First-principles data

With r²SCAN, from the optical spectrum, we obtain for PbTaS2 (space group P63/mmc, No. 194) a Drude plasma energy ħω_p of 4.74 eV.